Simulation summary

Calculations on Nb4C2BiAs [P-6m2] with DFT-r2SCAN yield a states at the Fermi level per eV per atom of its element (Nb 4d) of 0.67, a states at the Fermi level per eV per atom of its element (C 2p) of 0.082, a states at the Fermi level per eV per atom of its element (Bi 6s) of 0.017, a states at the Fermi level per eV per atom of its element (Bi 6p) of 0.26, a states at the Fermi level per eV per atom of its element (As 4s) of 0.013 and a states at the Fermi level per eV per atom of its element (As 4p) of 0.11.